DFT results

* orthorhombic perovskite BiInO3 in Pna21: HSE06+D3 formation energy -1.42 eV/atom
* hexagonal CaCdZn in P-6m2: DFT-PBEsol net magnetic moment 0.00 μB/atom
* Tl3FeCl5 in I422: r2SCAN+U+rVV10 largest altermagnetic splitting 0.08 eV, mean altermagnetic splitting 0.010 eV, lead of the best altermagnetic order over the best other 0.3 meV per magnetic atom
* orthorhombic La3SbSe3 in Pnma: HSEsol calculated least direct gap 0.80 eV, calculated band gap with spin-orbit coupling 0.68 eV, density 6.12 g/cm³, energy above competing phases 135 meV/atom